HSE06 predicts that interstitial O in amorphous In-Ga-Zn oxide (In:Ga:Zn = 1:1:2) (at a site where it rests at charge 0 as a peroxide ion, with O bonded to Ga at 2.13 Å, Zn at 2.16 Å, In at 2.22 Å, and O bonded to Ga at 1.91 Å, Zn at 2.10 Å, Zn at 2.11 Å, Fermi level at the conduction band minimum, against ½O2) (remark: a learned potential made the glass; not checked against measurements, and a related check on crystals missed; one site in one model) has a formation energy (charge 0) of 1.21 eV.
RPBE//rev-vdW-DF2 predicts that surface-bound CH2OH on (10-11)-oriented hexagonal MoSi2 with silicon termination (remark: the same calculation in rev-vdW-DF2 missed its lab check; the surface itself rearranges) has a formation energy (against CH4(g), H2O(g) and H2(g)) of 1.59 eV.
optB88-vdW//rev-vdW-DF2 predicts that W((CH3)3CN)/W(110) (remark: the same calculation in rev-vdW-DF2 missed its lab check; a bond is so stretched that an adsorbate may be little more than its pieces; a ligand is bound by another atom than usual) has a formation energy (against W(s), CH4(g), NH3(g) and H2(g)) of 1.90 eV.
HSE06 gives interstitial O in amorphous In-Ga-Zn oxide (In:Ga:Zn = 5:1:6) (at a site where it rests at charge 0 as a peroxide ion, with O bonded to Zn at 2.00 Å, In at 2.18 Å, and O bonded to Zn at 2.05 Å, In at 2.20 Å, In at 2.34 Å, Fermi level at the conduction band minimum, against ½O2) (remark: a learned potential made the glass; not checked against measurements, and a related check on crystals missed; a single hole may be bound too weakly; one site in one model; includes a lasting rearrangement of the glass) a formation energy (charge -1) of 0.54 eV.
HSE06 (relaxed in HSE06) predicts that one F atom replacing one O atom in amorphous In-Zn oxide (In:Zn atomic ratio 1:5) (n-type limit (EF at the CBM), chemical potentials set by ½F2 and ½O2, original first shell of the O site: Zn at 1.98 Å, In at 2.09 and 2.10 Å) (remark: a learned potential made the glass; not checked against measurements; one site in one model) has a formation energy (charge +1) of -1.62 eV.
DD-PBE0 gives F on O's site in amorphous In-Ga-Zn oxide (In:Ga:Zn = 10:1:1) (at an O site originally bonded to Ga at 1.86 Å, In at 2.18 Å, In at 2.24 Å, In at 2.28 Å, Fermi level at the conduction band minimum, against ½F2 and ½O2) (remark: a learned potential made the glass; not checked against measurements; one site in one model) a formation energy (charge -1) of 0.28 eV.
r2SCAN+rVV10//rev-vdW-DF2 gives CH3CH2C adsorbate on Al3Ta(110), Al-terminated (remark: the same calculation in rev-vdW-DF2 missed its lab check) a formation energy (against CH4(g) and H2(g)) of 2.96 eV.
r2SCAN+rVV10//rev-vdW-DF2 gives CH2CCH/Ir(211) (remark: the same calculation in rev-vdW-DF2 missed its lab check) a formation energy (against CH4(g) and H2(g)) of 2.07 eV.
rev-vdW-DF2 predicts that cyclo[C(CHCH)CCHCHCHCH] adsorbed on Ru(10-15) (remark: this method missed its lab check) has a formation energy (against CH4(g) and H2(g)) of 6.03 eV.
rev-vdW-DF2 predicts that CC(O)CCO adsorbed on Mo(321) (remark: this method missed its lab check) has a formation energy (against CH4(g), H2O(g) and H2(g)) of 3.29 eV.
optB88-vdW//rev-vdW-DF2 gives the adsorbed Ta(HI)NI3 species on the N-terminated (10-11) facet of ε-phase TaN (remark: the same calculation in rev-vdW-DF2 missed its lab check; some starts fell apart, so it may be short-lived) a formation energy (against Ta(s), HI(g), NH3(g) and H2(g)) of -7.24 eV.
RPBE//rev-vdW-DF2 gives CH3NCCH adsorbed on Al-terminated RuAl(100) (remark: the same calculation in rev-vdW-DF2 missed its lab check) a formation energy (against CH4(g), NH3(g) and H2(g)) of 4.64 eV.
r2SCAN+rVV10//rev-vdW-DF2 predicts that CHC on I-precovered Rh(111) (4.0 I/nm²) (surface cell area 1.01 nm²) (remark: the same calculation in rev-vdW-DF2 missed its lab check on clean surfaces; the slab's lower magnetic state isn't used) has a formation energy (against CH4(g) and H2(g)) of 3.32 eV and a change in adsorption energy from the clean surface (positive if weaker) of 0.75 eV.
HISS gives a Si vacancy near the interface of HfO2/SiO2 on Si0.75Ge0.25(001) strained to Si (7.3 Å into the Si0.75Ge0.25 from interface 1, the upper (001) face of Si0.75Ge0.25 against SiO2, at a site bonded to 2 Ge + 2 Si, Fermi level at the VBM of Si0.75Ge0.25, against Si) (remark: one site in one model; not checked against measurements) a formation energy (charge +2) of 4.10 eV.
rev-vdW-DF2 predicts that SiClN(CH3)2 adsorbed on Si-terminated CoSi2(111) (remark: this method missed its lab check) has a formation energy (against CH4(g), NH3(g), SiH4(g), HCl(g) and H2(g)) of -0.61 eV.
DD-PBE0 gives F interstitial in 1:4:1 (In:Ga:Zn) amorphous In-Ga-Zn oxide (fluoride site in the -1 state, F–cation distances 1.95 Å (Ga), 2.33 Å (In), 2.38 Å (In), EF at the CB edge, vs. ½F2) (remark: a learned potential made the glass; not checked against measurements; one site in one model) a formation energy (charge -1) of -4.27 eV.
rev-vdW-DF2 predicts that Al(C2H5)3Cl adsorbed on Al/Ni-terminated NiAl(110) (remark: this method missed its lab check) has a formation energy (against Al(s), CH4(g), HCl(g) and H2(g)) of 2.33 eV.
HISS predicts that interstitial H near the interface of amorphous Al2O3 on amorphous In3GaZn2O8 (0.2 Å into the amorphous Al2O3 from interface 2, bonded to 1 O at charge +1, bonded to 1 Ga at charge -1, Fermi level at the VBM of amorphous In3GaZn2O8, against H2 molecules) (remark: one site in one model; the H stays a proton, with its electrons on the stack's own atoms; not checked against measurements) has a formation energy (charge 0) of 1.50 eV.
r2SCAN predicts that H interstitial in amorphous In-Zn-O (In:Zn = 1:1) (averaged over sites, EF = CBM, ½H2 reference) (remark: a learned potential made the glass; not checked against measurements) has a formation energy (charge +1) of -1.20 eV.
HISS predicts that one N atom replacing one O atom in amorphous In-Ga oxide (In:Ga atomic ratio 1:1) (in place of an O atom that had three Ga neighbors at 1.85, 1.88 and 2.04 Å, Fermi level at the bottom of the conduction band, with 1/2 N2 and 1/2 O2 as references) (remark: a learned potential made the glass; not checked against measurements, and a related check on crystals missed; a single hole may be bound too weakly; one site in one model) has a formation energy (charge 0) of 4.72 eV.
HISS gives one N atom replacing one O atom in amorphous Ga-Zn oxide (Ga:Zn atomic ratio 1:1) (O site with bonds to Ga (1.84, 1.86 Å) and Zn (1.94 Å) before defect formation, εF at the CBM, μ = ½E(N2) and ½E(O2)) (remark: a learned potential made the glass; not checked against measurements, and a related check on crystals missed; a single hole may be bound too weakly; one site in one model) a formation energy (charge 0) of 4.59 eV.
HSE06 gives F_O in amorphous In-Ga-Zn-O (In:Ga:Zn = 3:1:1) (O site whose first shell was Zn (1.96, 2.06, 2.14 Å) and In (2.08 Å), electron chemical potential at the CBM, atomic chemical potentials set by ½F2 and ½O2) (remark: a learned potential made the glass; not checked against measurements; one site in one model; the ion has left its site, so it's more like an interstitial near a neutral vacancy) a formation energy (charge -1) of 0.15 eV.
r2SCAN+rVV10//rev-vdW-DF2 predicts that OCHNCHO/Cu(111) (remark: the same calculation in rev-vdW-DF2 missed its lab check) has a formation energy (against H2O(g), CH4(g), NH3(g) and H2(g)) of 3.33 eV.
HSE06+D3(BJ) predicts that V_O near the interface of amorphous HfO2 deposited on monolayer WSe2 (6.3 Å deep in amorphous HfO2 from interface 2, site coordinated to 3 Hf, EF = 0 measured from the VBM of 1L WSe2, molecular O2 reference) (remark: one site in one model; the defect moves or rebonds away from this site; not converged with the cell's size; a lower structure may be missing; not checked against measurements) has a formation energy (charge +2) of 1.46 eV.